HfSiO4 [No. 164]; PBEsol; density: 3.355 g/cm³; mean distance to the nearest neighbour: 1.740 Å; lattice constant a: 5.521 Å; lattice constant c: 10.14 Å; mean distance from the Hf site to its 4 nearest neighbours: 1.906 Å; vs lab value: HfSiO4 (hafnon (zircon type), I41/amd): density 6.97 g/cm³
Pb2TaSnO6 [No. 123]; r2SCAN; density: 9.745 g/cm³; mean distance to the nearest neighbour: 2.186 Å; lattice constant a: 5.814 Å; lattice constant c: 4.084 Å; mean distance from the Pb site to its 12 nearest neighbours: 2.901 Å
cubic PbVO3 [No. 221], spins antiparallel between neighbouring (111) planes; PBE; density: 8.589 g/cm³; mean distance to the nearest neighbour: 2.110 Å
CdZnO2 [No. 1]; PBEsol; density: 6.266 g/cm³; mean distance to the nearest neighbour: 2.025 Å
NbReS3Se [No. 156]; PBE+D3(BJ); density: 6.805 g/cm³; mean distance to the nearest neighbour: 2.445 Å; lattice constant a: 3.292 Å; lattice constant c: 11.81 Å; mean distance from the Re site to its 6 nearest neighbours: 2.397 Å
Ni5Si3 [No. 65]; PBEsol; density: 7.346 g/cm³; mean distance to the nearest neighbour: 2.343 Å; lattice constant a: 6.311 Å; lattice constant b: 7.350 Å; lattice constant c: 3.682 Å; mean distance from the Si site to its 12 nearest neighbours: 2.503 Å
K2CoSe2 [No. 72], spins antiparallel between neighbouring (010) planes; PBEsol; density: 3.583 g/cm³; mean distance to the nearest neighbour: 2.731 Å
Ta [No. 225]; r2SCAN; density: 16.08 g/cm³; mean distance to the nearest neighbour: 2.978 Å; lattice constant a: 4.212 Å; mean distance from the Ta site to its 12 nearest neighbours: 2.978 Å; vs lab value: Ta (bcc, Im-3m): density 16.65 g/cm³